DFT results

[r2SCAN meta-GGA] rhombohedral Zr3Ta2C5 in R-3m, no. 166: net magnetic moment μ = 0.00 μ_B/atom